TiGa₃ in P4/mmm, no. 123, in the TiAl₃ lattice by DFT (r2SCAN) => nearest-neighbor distance averaged over all atoms 2.764 angstrom, average nearest-neighbor distance at the 12-coordinate Ga site 2.865 angstrom
Au₂InSn in P6̄m2, no. 187, in the Au₂AgSn lattice by DFT-PBEsol (remark: doubtful) => nearest-neighbor distance averaged over all atoms 2.767 angstrom
BN in F4̄3m, no. 216, +3.6% [001] uniaxial strain, lateral dimensions fixed by DFT-PBEsol => nearest-neighbor distance averaged over all atoms 1.581 angstrom, d_min(B–first shell) 1.581 angstrom, maximum first-shell B–neighbour separation r_max 1.581 angstrom
TiTaCu2 in Pmmm, on the lattice of TiTaAl2 by DFT-PBEsol => nearest-neighbor distance averaged over all atoms 2.784 angstrom, average nearest-neighbor distance at the 12-coordinate Cu site 2.831 angstrom
Al4AsBi3 in P-4m2, on the lattice of Al4AsSb3 by DFT-PBEsol => nearest-neighbor distance averaged over all atoms 2.599 angstrom, average nearest-neighbor distance at the 4-coordinate Bi site 2.665 angstrom
3C-SiC in F4̄3m, no. 216, +2% [110] uniaxial strain, lateral dimensions fixed by DFT-PBEsol => nearest-neighbor distance averaged over all atoms 1.895 angstrom, d_min(Si–first shell) 1.895 angstrom, maximum first-shell Si–neighbour separation r_max 1.910 angstrom
Ga in Cmce, no. 64, +1% [100] uniaxial strain, lateral dimensions fixed by DFT-PBEsol => nearest-neighbor distance averaged over all atoms 2.487 angstrom, d_min(Ga–first shell) 2.487 angstrom, maximum first-shell Ga–neighbour separation r_max 2.797 angstrom
ZrTiN₂ in P6̄m2, no. 187, in the ZrMoN₂ lattice by DFT-PBEsol => nearest-neighbor distance averaged over all atoms 2.187 angstrom, average nearest-neighbor distance at the 6-coordinate Ti site 2.160 angstrom